{"formula": "Sc3SnTe2", "sg": "C2/m", "xc": "r²SCAN+rVV10", "d_NN(Sc–Sn) [Å]": 2.87, "d_NN(Sc–Te) [Å]": 2.93}